HSE06+D3(BJ) predicts that Sc2BiSbSe6 (Cm) (remark: doubtful: it includes the strain energy of another functional's geometry) has a ΔE_mix vs. R3m ScBiSe3 and R3m ScSbSe3 of -1.329 meV/atom.